First-principles data

When a 2D form of AlN is calculated with PET-OMAD-S (machine-learned potential), the average in-plane Young's modulus of the sheet is 104.9 N/m.
When a 2D form of TiSe2 is calculated with CHGNet 0.3.0 (machine-learned potential), the average in-plane Young's modulus of the sheet is 15.46 N/m.
We ran PBEsol on a 2D form of Sb and found that its average in-plane Young's modulus of the sheet is 39.10 N/m.
When a sheet of InS is calculated with PET-OMAD-S+D3(BJ) (machine-learned potential), the average in-plane Young's modulus of the sheet is 53.34 N/m.
We ran r2SCAN on a 2D form of AlOCl and found that its average in-plane Young's modulus of the sheet is 168.6 N/m.
We ran PET-MAD-S 1.6+D3(BJ) (machine-learned potential) on a 2D form of SnPtTe4 and found that its average in-plane Young's modulus of the sheet is 45.46 N/m.
We ran PBE+D3(BJ) on a 2D form of C and found that its average in-plane Young's modulus of the sheet is 348.4 N/m.
When a 2D form of GeSb2Se2Te2 is calculated with LDA, the average in-plane Young's modulus of the sheet is 94.61 N/m.